Formula; Symmetry; Functional; Occupation n_3d per Sc atom; Barycentre of the filled part of the Sc 3d band referenced to the Fermi energy [eV]; Occupation n_5d per Ta atom; Barycentre of the filled part of the Ta 5d band referenced to the Fermi energy [eV]; Occupation n_2p per N atom; Barycentre of the filled part of the N 2p band referenced to the Fermi energy [eV]
MgSc2TaN4; P2/m; r2SCAN; 1.5; -4.19; 2.9; -4.97; 4.4; -4.44